DFT results

## SrAs2S4 (P1, #1)
r2SCAN+rVV10 results
formation energy per atom: -0.79 eV atom⁻¹

## Cd(NO3)(OH)·H2O (Pbca, #61)
r2SCAN+rVV10 results
shear elastic modulus: 6 GPa
tensile modulus: 18 GPa

## NbSn (100) (P213, #198)
r²SCAN results
remark: on (100), next to Nb
kinetic barrier to dissociation of surface-bound NH3 with the r2SCAN meta-GGA: 0.98 eV
energy barrier for dissociating gaseous NH3 on the surface (r²SCAN): 0.11 eV
energy of the NH3 dissociation transition state with the r2SCAN functional: 0.111 eV

## Ti3GaC (Pm-3m, #221)
GGA-PBEsol results
volume per atom: 14.0 Å³ per atom

## ordered K0.5Na1.5Al2Se3 (131) (C2/m, #12)
r2SCAN+rVV10 results
surface energy per unit area: 0.49 J/m^2

## ordered CdTe0.75Se0.25 (102) (I-42m, #121)
r2SCAN+rVV10 results
surface energy per unit area: 0.39 J/m^2

## CrTi5Nb18O36 (P3)
r2SCAN+U results
remark: without spin-orbit coupling
theoretical energy band gap: 0.05 eV

## LiFeTiO4 (Imma, #74)
r2SCAN+U results
volume per atom: 10.6 Å³ per atom

## La2Cu15Zn2 (R-3m, #166)
r²SCAN results
magnetic moment: 0.00 μB/atom

## Ta3AlN (130) (Cmcm, #63)
r²SCAN results
WF: 4.22 eV

## LiIn2PSe2 (I-4m2, #119)
r2SCAN+rVV10 results
formation energy per atom: -0.80 eV atom⁻¹

## SnB2O3F2 (P31m)
r2SCAN+rVV10 results
magnetic moment: 0.00 μB/atom

## CsGaO2 (Fd-3m, #227)
HSE results
theoretical energy band gap: 4.79 eV

## Gd4Sb3 (211) (I-43d, #220)
r2SCAN+rVV10 results
surface energy per unit area: 1.16 J/m^2

## L10 TiGa (211)
r²SCAN results
WF: 4.07 eV

## KInTe2 (I4/mcm, #140)
r²SCAN results
volumetric mass density: 4.83 g cm⁻³
decomposition energy ΔE_d (compound minus competing phases): -74 meV per atom
crystal binding energy relative to isolated atoms: 2.84 eV atom⁻¹

## AgMg2AlSe4 (I-42m, #121), pair: Ag Mg
a learned potential results
ML-potential energy change for the most favourable interchange of two atoms (ML-relaxed cells, not DFT-relaxed): 0.46 eV
MLIP energy of the most stable alternative ordering relative to the crystal (smallest cells, or any cell if clearly below the crystal, relaxed with the MLIP but not DFT): 14 meV per atom

## V3Si2O8 (10-1) (P21/c, #14)
r2SCAN+rVV10 results
surface energy per unit area: 1.26 J/m^2

## Ag2Al2Te3S (C2)
HSE results
theoretical energy band gap: 2.13 eV

## Mg16Co15SnGe16 (I-42m)
r²SCAN results
volume per atom: 15.7 Å³ per atom

## LaMg6Ge2 (112) (P4/mmm, #123)
RPBE results
RPBE adsorption energy of H: -0.38 eV

## PrAsO4 (I41/a), (114) surface
r²SCAN results
surface energy per unit area: 1.10 J/m^2

## AuP (Imma), (121) surface
r²SCAN results
surface energy per unit area: 0.74 J/m^2

## BaSr2Au8Sn3 (112) (C2/m, #12)
r²SCAN results
*COOH adsorption energy ΔE from r2SCAN: -1.55 eV
*HCOO adsorption energy ΔE from r2SCAN: -2.62 eV
r²SCAN relative adsorption energy ΔΔE_ads(COOH − HCOO): 1.073 eV